{"formula": "Hf3Fe2Si4", "sg": "C2/m", "case": "(010) face, 5.8 Å thick", "xc": "HSEsol", "electronic DOS in a window of about ±0.2 eV centered on the Fermi energy [states/eV per atom]": 0.281, "spin polarization near the Fermi level [%]": -4.63, "largest local spin magnetic moment μ_spin [μB]": 2.982}